* As2IrLa (space group R-3m, no. 166): PET-OMat-S (machine-learned potential) modulus of rigidity (Hill average) 49.82 GPa, Young's modulus E in the Hill approximation 130.6 GPa, C11 215.0 GPa, C12 89.33 GPa, C13 84.82 GPa, C33 125.8 GPa
* IrNi4 (110) surface (space group I4/m, no. 87), 11.9 Å thick layer: optPBE-vdW (remark: doubtful: it includes the strain energy of another functional's geometry) surface energy γ 2.38 J/m^2
* lanthanum orthovanadate (001) surface (space group I41/a, no. 88), 5.9 Å thick layer: HSE06 mean nearest-neighbour (NN) spacing 1.814 Å, height difference between the highest and lowest nuclei in the film 4.696 Å, closest atom–atom distance 1.664 Å
* diiron silicide (space group P-3m1, no. 164), Pt_Si, 1/12 substitution: MACE-MPA-0 (machine-learned potential) substitution energy 1.75 eV
* CdS3Se3Zn5 (space group Cm, no. 8), Al_Zn (site 3 of 5), 1/15 substitution: r2SCAN+D4 substitution energy 1.18 eV
* CuO4Sr (space group P-1, no. 2): HISS calculated VBM–CBM gap 2.60 eV
* AsCd2P3Si2 (space group C2, no. 5): PET-OMAD-S (machine-learned potential) ΔEf -0.18 eV atom⁻¹
* S6Se2Sn3Ti (space group R-3m, no. 166), Cl_Se, 1/4 substitution: GGA-PBEsol substitution energy -0.99 eV
* VZn7 (space group Fm-3m), Hg substituting for Zn (next to 12 Zn), 1 in 28: GGA-PBEsol (remark: doubtful) DOS within ~0.4 eV of EF 0.459 states/eV per atom, spin polarisation of the electronic states near the Fermi level -1.73 %, total spin magnetic moment of the cell 0.919 Bohr magnetons, largest local spin magnetic moment μ_spin 0.959 Bohr magnetons
* Ca2CoN2Ni (space group Pmmm, no. 47), Os_Co, 1/4 substitution: HSE12s (remark: doubtful) total spin magnetic moment of the cell 9 Bohr magnetons
* stannite copper cadmium germanium selenide (space group I-42m, no. 121), Rh_Cd, 1/5 substitution: r2SCAN+D3(BJ) (remark: doubtful: the moment doesn't fit the electron count, so bands are partly filled on this k-mesh) total spin magnetic moment of the cell 0.851 Bohr magnetons, largest local spin magnetic moment μ_spin 0.374 Bohr magnetons
* Al4CoCu5 (space group C2/m, no. 12): HSE06 calculated VBM–CBM gap 0.00 eV